First-principles data

Crystal; Case; Method; Wiberg index of the vanadium–oxygen bond to the ligand; V–oxo bond order (Wiberg); Vanadium–hydroxo Wiberg bond order (WBO); Lowest V–H2O bond order (Wiberg); Largest V–water Wiberg bond order
[VO(H3SiO4)(OH)(H2O)3]⁺(aq); "distorted octahedral, singlet, ligand bound by 1 O, protonated at O ×3; ligand, in any protonation state: silicate"; ωB97M-V/SMD//B3LYP-D4 with no outer waters; 0.87; 2.15; 1.03; 0.14; 0.30